Task: estimate the DD-r²SCAN result for a pair made of substitutional Au and a Si self-interstitial in elemental silicon (total magnetic moment 1 μB for q = 0 and 0 μB for q = -1, metastable configuration at q = -1) (remark: it has rearranged away from the named sites; one charge is never the lowest (negative U); such values missed their lab check).
Answer: FWHM at 0 K of the luminescence from electron capture by a centre of charge 0 0.04 eV and PL band width W(0 K) for hole capture by the -1 state 0.04 eV

Q: What does PBEsol on HSE06 geometries give for a substitutional Fe impurity at the Mg site in magnesium monoxide (charge +2, spin 2, about D4h symmetry, nucleus: Mg with 6 O at 2.06 to 2.14 Å, 3.01 Å from the atom with the most spin, mean of 4 alike)?
A: The magnesium-25 quadrupole coupling constant eQV_zz/h is -2.19 MHz and the ∫(ρ↑ − ρ↓) dV over the atom's Voronoi cell is 0.004 electrons.

Q: What does binary-encounter-Bethe (BEB) theory on G0W0 levels//ωB97X-D3(BJ) give for gaseous BH2(OMe) (name: methoxyborane) (remark: this method missed its lab check)?
A: The maximum total ionisation cross section by electron impact is 7.11 Å².

Q: What does r2SCAN give for Cu on Zn's site next to Si on Zn's site in wurtzite ZnO (P63mc) (charge +1, C1 symmetry, local vibrational mode: the highest of 6, mainly a stretch of O-Si) (remark: its lab check passed, but had no case like this)?
A: The ²⁸Si→³⁰Si isotope shift of the harmonic frequency for the defect's Si atom is -12.4 cm-1 and the harmonic isotopic shift on replacing ¹⁶O with ¹⁸O at a site 1.63 Å from the defect's Si is -26.7 cm-1.

Task: estimate the binary-encounter-Bethe (BEB) theory on G0W0 levels//ωB97X-D3(BJ) result for gaseous SnCp2 (name: bis(cyclopentadienyl)tin) (remark: not checked against measurements).
Answer: electron energy at the ionization cross section maximum 66 eV

Q: What does rev-vdW-DF2//r²SCAN+rVV10 give for initially bare ZrN(100), after adsorbing 19.1 O per nm² (0.84 nm² cell) (remark: a rebuilt layer, which a real surface needn't reach; the slab may be too thin)?
A: The E_vac − EF is 5.05 eV and the Φ(modified) − Φ(unmodified) is 2.33 eV.

Task: estimate the rev-vdW-DF2 result for atomic H adsorbed on Si-terminated NiSi2(111) precovered with 15.6 Si per nm² (1.15 nm² cell).
Answer: net QTAIM charge on the adsorbate -0.60 e, change in surface work function after adsorption -0.07 eV and wavenumber of the stiffest harmonic adsorbate mode 1978 cm-1

Q: What does r2SCAN give for an O atom (bonded to 2 In, 1 Ga and 1 Zn; 3.36 Å from the defect) at interstitial H (charge +1; as a hydroxyl; nearest metals Ga at 2.4 Å, Zn at 2.4 Å, Zn at 2.6 Å, In at 2.6 Å and In at 2.7 Å) in a-In–Ga–Zn–O with cation ratio In:Ga:Zn = 3:2:1 (remark: such values missed their lab check; a learned potential made the glass; the sign means little, as η is near 1)?
A: The ¹⁷O quadrupolar coupling constant C_Q is 3.25 MHz and the asymmetry parameter of the nuclear quadrupole interaction is 0.94.

Q: What does r²SCAN+rVV10 on rescaled r²SCAN geometries give for interstitial F in VN (P-6m2) (under 1 bar each of HF and H2, if no compound forms) (remark: not checked against measurements)?
A: The log10 of the fluorine solubility (atoms per host atom) at 100 °C is -68.8, the log10 of the fluorine solubility (atoms per host atom) at 400 °C is -40.7 and the log10 of the fluorine solubility (atoms per host atom) at 800 °C is -27.6.

Q: What does ωB97M-V//ωB97X-D3(BJ) give for the gas-phase dissociation Ti(SiMe3)(OMe)3⁻ → Ti(SiMe3)(OMe)2⁻ + OCH3 (remark: not checked against measurements)?
A: The E_diss at 0 K is 4.31 eV.

Q: What does rev-vdW-DF2 give for Si2Cl6* → SiCl2SiCl3* + Cl* on the Ni-terminated (100) surface of δ-Ni2Si (b < a < c setting) with 1.9 CH2CHCH2/nm² preadsorbed (simulation cell of 1.05 nm² in the surface plane) (remark: this method missed its lab check on clean surfaces' barriers; any barrier to entering the layer is left out; the saddle is mainly another motion than the bond's breaking)?
A: The TS energy vs. gas-phase reactant is -0.78 eV.

Task: estimate the RPBE result for a single Ti adatom at an A step (with a square microfacet) of Hf(0001) (remark: the slab's magnetism may be an artefact).
Answer: total-energy difference, adatom at the base of the step minus adatom on the terrace -0.663 eV

Task: estimate the r2SCAN result for a pair made of a substitutional Mg impurity at the Si site and a substitutional P impurity at the Si site in 4H-carborundum (P6_3mc) (4H polytype, charge -1, C1 symmetry, local vibrational mode: the 2nd highest of 2, mostly of atoms other than the defect's P, in a phonon gap) (remark: its lab check passed, but had no case like this).
Answer: ¹²C→¹³C isotope shift of the harmonic frequency for one C atom 1.74 Å from the defect's P -16.1 cm-1

Task: estimate the r²SCAN on r²SCAN+rVV10 geometries result for 2H-stacked WSe2 (P63/mmc) in which silicon substitutes for 2.08% of the selenium atoms (impurity density 6.7×10²⁰ cm⁻³) (layered bulk crystal, periodic neutral dopants, pristine r2SCAN+rVV10 cell, no SOC) (remark: not checked against measurements; one dopant per cell can't show mixed charge states).
Answer: free carriers per dopant in the host bands 0.00

Q: What does RPBE at r²SCAN's lattice give for a pair made of a substitutional Cl impurity at the O site and a substitutional Si impurity at the Zr site in monoclinic zirconium(IV) oxide (charge +1, at a 3-fold site of O, C1 symmetry, atom: the defect's Si, with 5 O and 1 Cl as neighbours)?
A: The highest single-atom vibrational wavenumber with all other atoms frozen is 515 cm-1.

Task: estimate the rev-vdW-DF2 result for an ordered monolayer of the carboxylic acid C12H22O2 (R-COOH → RCOO* + ½ H2, R = undec-10-enyl) on clean TiN(100) surface (2-molecule cell, 4.48 molecules/nm²).
Answer: total number of gauche linkages in the tails 0 per cell, mean count of surface attachment bonds 2 per molecule and avg. bond length, adsorbate O to substrate Ti 2.07 Å

Q: What does r²SCAN on HSE06 geometries give for Co at an interstitial site in germanium (at the measured lattice, charge +1, spin 1, about Td symmetry, nucleus: Ge with 4 Ge at 2.45 to 2.49 Å and 1 Co at 2.53 Å, 2.53 Å from the atom with the most spin, mean of 4 alike) (remark: the isotropic part lacks core polarization)?
A: The ⁷³Ge Fermi contact hyperfine interaction is -2.74 MHz and the ⁷³Ge dipolar hyperfine constant T (A∥ = a_iso + 2T) is 0.62 MHz.

Q: What does r²SCAN on HSE06 geometries give for a pair made of a substitutional S impurity at the N site and a N vacancy in aluminium nitride (charge +1, spin 1/2, about C1 symmetry, nucleus: Al with 4 N at 1.88 to 1.89 Å, 6.02 Å from the atom with the most spin)?
A: The ²⁷Al quadrupolar coupling constant is 2.28 MHz and the ∫(ρ↑ − ρ↓) dV over the atom's Voronoi cell is 0.007 electrons.

Q: What does LC-ωPBE-D3(BJ)/SMD//B3LYP-D4 with no outer waters give for the aqueous conversion of [Ce(C2H4NO2)(H2O)6]²⁺ (dodecahedral, doublet, ligand bound by 1 O on N and 1 carbonyl O, protonated at amide N) to [Ce(C2H4NO2)(H2O)8]²⁺ (tricapped trigonal prismatic, doublet, ligand bound by 1 carbonyl O, protonated at amide N) (balanced by liquid water; ligand, in any protonation state: acetohydroxamate) (remark: not checked against measurements)?
A: The standard Gibbs energy change at 25 °C is 33.5 kJ/mol.

Q: What does HSE06 give for a pair made of a substitutional O impurity at the N site and a Si-on-N antisite in beta-trisilicon tetranitride (charge -1, spin 1/2, on the N site with 3 Si at a mean 1.74 Å and the N site with 3 Si at a mean 1.74 Å, about C1 symmetry, nucleus: O with 2 Si at 1.59 to 1.66 Å, part of the defect, 2.54 Å from the atom with the most spin)?
A: The ¹⁷O isotropic hyperfine coupling constant is -54.0 MHz, the axial component of the ¹⁷O hyperfine tensor, (A∥ − A_iso)/2 is -7.69 MHz, the ¹⁷O NQCC is -4.55 MHz, the nuclear quadrupole coupling asymmetry η is 0.43, the ∫(ρ↑ − ρ↓) dV over the atom's Voronoi cell is 0.072 electrons and the local s-channel spin population (PAW-sphere projection) is 0.006 electrons.

Task: estimate the r2SCAN result for Y/Ta co-substituted Pca2₁ Hf0.5Zr0.5O2 (Y on 6.25% of cation sites, Ta on 6.25% of cation sites) ((001)-oriented film at -2% epitaxial strain, biaxial, one Hf14Zr14Y2Ta2O64 special quasirandom structure, uniform switching through the t-phase) (remark: the same calculation in r2SCAN+rVV10 missed its lab check; real films switch at far lower fields).
Answer: intrinsic coercive field from max. dE/dP along the path, forward switching 13.6 MV/cm and intrinsic Ec from the steepest slope of the path (backward) 13.3 MV/cm

Q: What does PBEsol ΔSCF on r²SCAN+rVV10 geometries give for a surface Hf atom (bonded to 6 O, and to Cl of the adsorbate; 1.9 Å below the adsorbate-free surface's top heavy atom; one of 2 alike) beside the adsorbed product of the step O-MoCl4* + H2O → O-MoCl3(OH)* + HCl (earlier: MoCl5 binds at O-H and loses Cl as HCl) on OH-terminated m-HfO2(-111) (terminal OH: 2.3 nm⁻², bridging OH: 2.3 nm⁻²) (0.76 nm⁻² coverage) (remark: its lab check passed, but had no case like this; its calibration, in a metal, may not carry over; the product may have lower forms; less sure for a transition metal in a compound)?
A: The Hf 4f7/2 BE (vs. E_vac of the adsorbate-free surface, one-point calibration to experiment) is 21.05 eV.

Task: estimate the transition-state theory on HSE06-D3(BJ)//r²SCAN+rVV10 result for the reaction N-GaMe2* + NH3 + NH3 → N-GaMe(NH2)* + CH4 + NH3 (co-reactant's ligand exchange; following N-H* + GaMe3 → N-GaMe2* + CH4; the grafted Ga is bonded to one N and one NH2 of the surface) on GaN(10-10) terminated by Ga–NH2 and N–H groups (one per surface Ga and N, respectively) (periodic cell with a 0.99 nm² cross section) (remark: r2SCAN+rVV10 missed its lab check on barriers; a higher saddle may lie on the way; a lower path may exist).
Answer: lg(k/s⁻¹) for passage over the barrier from the adsorbed state at 100 °C -21.2, lg(k/s⁻¹) for passage over the barrier from the adsorbed state at 200 °C -14.3, lg(k/s⁻¹) for passage over the barrier from the adsorbed state at 300 °C -9.9 and lg(k/s⁻¹) for passage over the barrier from the adsorbed state at 400 °C -6.8

Task: estimate the r2SCAN result for a pair made of a substitutional Mg impurity at the In site and a substitutional N impurity at the P site in indium monophosphide (charge -1, C3v symmetry, atom: the defect's N, with 1 Mg and 3 In as neighbours).
Answer: largest principal self-force constant with all other atoms frozen 10.0 eV/Å², middle eigenvalue of the on-site force-constant matrix with all other atoms held fixed 10.0 eV/Å² and self-force constant along the softest principal axis with the rest of the lattice frozen 9.36 eV/Å²